Simulation summary

ordered Mg0.25Zn0.75S [P3m1, No. 156] by GGA-PBEsol => mean atomic volume 20.0 Å³ per atom